Computed values

crystal & symmetry & system & method & remark & result \\
\hline
Hf(CH₃)* → Hf* + CH₃* on the Hf/N-terminated HfN(100) surface & - & - & optB88-vdW//rev-vdW-DF2 & the same calculation in rev-vdW-DF2 missed its lab check & reaction barrier measured from the adsorbed reactant 1.04 eV \\
cubic Y2O3 & Ia-3 & Al on Y's site next to Si on Y's site, charge 0, spin 1/2, on the Y site with 6 O at a mean 2.28 Å and the Y site with 6 O at a mean 2.28 Å, about C1 symmetry, nucleus: Y with 6 O at 2.22 to 2.79 Å, 3.91 Å from the atom with the most spin & r²SCAN on HSE06 geometries & hardly checked against measurements for such a metal; this charge is never the stable one; the orbital term is left out, and may be large; the isotropic part lacks core polarization & ⁸⁹Y isotropic hyperfine coupling constant -67.7 MHz; axial component b of the ⁸⁹Y hyperfine tensor (where A∥ = a + 2b) -5.43 MHz \\
non-crystalline In–Ga–Zn oxide with [In]:[Ga]:[Zn] = 2:3:1 & - & In atom (bonded to 5 O; to 6 O without the defect; 2.02 Å from the defect) at an O vacancy (charge +2; the missing O was bonded to 1 In, 2 Ga and 1 Zn; nearest metals In at 2.0 Å, Ga at 2.0 Å, Zn at 2.2 Å, Ga at 2.4 Å and Ga at 3.4 Å) & DFT (r2SCAN) & such values missed their lab check, which had only other elements; a learned potential made the glass; includes a lasting rearrangement of the glass; the sign means little, as η is near 1 & indium-115 quadrupolar coupling C_Q 116 MHz; quadrupolar asymmetry parameter η_Q 0.94 \\
acetylacetone (enol) adsorbed on hydroxylated monoclinic ZrO2(-111), with 2.3 terminal OH, 2.3 bridging OH and 2.3 H2O per nm² & - & undissociated, 0.75 molecules/nm² & r²SCAN+rVV10 & at best metastable, as a reacted form is lower in r2SCAN+rVV10 & shortest O(adsorbate)-Zr(surface) bond length 2.28 angstrom; d_min(H···O) for O-H···O hydrogen bonds donated by the surface 1.87 angstrom; largest change in O-H bond length on adsorption -0.036 angstrom; largest C-C bond length change, adsorbed minus free molecule -0.014 angstrom \\
[Bi(H₃SiO₄)(OH)(H₂O)₅]⁺ in aqueous solution & - & pentagonal bipyramidal, singlet, ligand bound by 1 O, protonated at O ×3; ligand, in any protonation state: silicate & ωB97M-V/SMD//B3LYP-D4 with 12 explicit outer waters & - & net intrinsic atomic orbital charge of the outer-sphere water molecules 0.32 e \\
non-crystalline In–Ga–Zn oxide with [In]:[Ga]:[Zn] = 2:1:2 & - & Zn atom (bonded to 4 O; 3.53 Å from the defect) at an O vacancy holding one H (charge -1; as H on metal; the missing O was bonded to 1 In, 1 Ga and 1 Zn; nearest metals Ga at 1.5 Å, Zn at 1.9 Å, In at 2.0 Å, Zn at 3.4 Å and Zn at 3.7 Å) & DFT (r2SCAN) & such values missed their lab check; a learned potential made the glass; it may ionize in a larger cell; metals trap two of the electrons, and in HSE06 such forms are almost never as stable as charge +1 & ⁶⁷Zn quadrupolar coupling constant C_Q 21.1 MHz; quadrupolar asymmetry parameter η_Q 0.12 \\
Ge & - & complex formed by substitutional Sn and substitutional N, M_tot = 0 μ_B at q = +1, M_tot = 1 μ_B at q = 0 & HISS & from an extrapolated curve; such barriers missed their lab check, and real ones can be far lower & classical thermal barrier for electron capture from the 1D configuration-coordinate model, starting charge state +1 1.90 eV \\
low-cristobalite SiO₂(101) (single-silanol coverage: 4.9 nm⁻²) & - & band of the O-H stretch of weakly hydrogen-bonded OH bonded to Si (the lower in wavenumber of 2 such; 2 modes per cell) at the reacting site after the step Zn-O-H* + HfCl4 → Zn-O-HfCl3* + HCl (earlier: ZnMe2 binds at O-H and loses Me as CH4, then H2O replaces the grafted group's Me with OH, releasing CH4), supercell cross-section 1.6 nm² & r²SCAN+rVV10 & such values missed their lab check in r2SCAN+rVV10; the product may have lower forms; rough for a hydrogen-bonded group & anharmonic frequency (Morse estimate) 3500 cm^-1 \\